Q: What does r2SCAN+SOC give for rhombohedral Zr2CSn (R-3m)?
A: The computed band gap is 0.00 eV.

Task: estimate the GFN1-xTB (tight binding) result for B3 BeSe (biaxially strained by +0.8% in the (110) plane).
Answer: volume 17.2 Å³/atom

Q: What does r²SCAN give for AgGaSeTe (Cc) (at 6 GPa) (remark: without LO-TO splitting)?
A: The highest zone-center phonon is 267 cm-1.

Task: estimate the r2SCAN+rVV10 result for tetragonal Sn2Zn4Cd5Mg (I4/mmm).
Answer: volume 19.8 Å³/atom

Q: What does r²SCAN give for trigonal Al2Ga2N3P (P3m1) (biaxially strained by +0.8% in the (0001) plane)?
A: The strain normal to the (0001) plane is -0.433 %.

Q: What does PET-MAD-S 1.6 (machine-learned potential) give for rhombohedral Al7P2Bi3Sb2 (R3m)?
A: The shear modulus (Hill average) is 29.65 GPa, the Young's modulus (Hill average) is 75.04 GPa, the elastic constant C11 is 93.96 GPa, the elastic constant C12 is 32.59 GPa, the elastic constant C13 is 29.08 GPa and the elastic constant C33 is 111.6 GPa.

Task: estimate the r²SCAN result for rhombohedral Pb3CdSe3Te (R3m).
Answer: computed band gap 1.34 eV

Task: estimate the MS1 result for Sn4S7O (P1).
Answer: electron effective mass 0.40 m_e

Task: estimate the TASK result for CsMgAgTe2 (I-4m2).
Answer: electron effective mass 0.27 m_e

Task: estimate the HLE16 result for orthorhombic W2YLaN6 (Amm2) (remark: doubtful).
Answer: hole mass (harmonic mean over directions) 1.667 m_e

Q: What does PBEsol give for PtIn2 (I4/mcm) (on the lattice of RhIn2) (remark: doubtful)?
A: The density of states within about 0.2 eV of the Fermi level is 0.475 states/eV per atom.

Task: estimate the r2SCAN+SOC result for rhombohedral SrLi4As2 (R-3m).
Answer: formation energy -1.01 eV/atom

Task: estimate the HSE06 result for tetragonal Co2LuBGe (I4mm) (at the lattice parameters of LaCo2BGe).
Answer: computed band gap 0.00 eV

Task: estimate the r2SCAN+D3(BJ) result for monoclinic Au2CS3 (P21/m) (remark: without LO-TO splitting).
Answer: highest zone-center phonon 956 cm-1

In experiments on CaSiO3 (wollastonite, P-1), the static permittivity is 6.17 (293 K).
Q: What does PBEsol give for davemaoite (CaSiO3) (Pm-3m)?
A: The static dielectric constant is 21.8.

Q: What does MS2 give for trigonal Al3GaP3Sb (P3m1)?
A: The electron effective mass is 0.18 m_e.